Compound; Symmetry; Case; Functional; Remark; Total spin magnetic moment of the cell [μ_B]; Highest spin magnetic moment among all atomic sites [μ_B]
zinc blende gallium phosphide; -; sodium incorporated on the gallium sublattice, x_Na = 6.25%; DFT-r2SCAN; doubtful: the moment doesn't fit the electron count, so bands are partly filled on this k-mesh; 0.889; 0.100
Ga3Al5P8; R3m; Pb substituting for Ga (site 1 of 3), 1 in 9; TM; doubtful; 0.250; 0.031
LaH2Cl; -; neutral H vacancy (6-fold site) in a sheet, 72-atom cell; vdW-DF2; -; 1; 0.115
GeSi5; Cc; neutral Si vacancy (site 2 of 5), 72-atom cell; MS0; doubtful: the moment doesn't fit the electron count, so bands are partly filled on this k-mesh; 0.999; 0.160
In2S3; I41/amd; Sb substituting for S (site 1 of 3), 1 in 24; AM05; doubtful; 0.001; 0.000
lithium zinc germanate; Pmn21, orthorhombic; neutral germanium monovacancy, 32-atom supercell; DFT-r2SCAN; -; 4; 0.795
MgCd5Te6; P-4m2, tetragonal; arsenic incorporated on the tellurium sublattice (site 1 of 3), on 1 of 12 sublattice sites; optPBE-vdW; doubtful; 0.407; 0.086
As2OS2; P1; neutral As vacancy (site 4 of 4), 30-atom cell; rVV10; -; 1; 0.130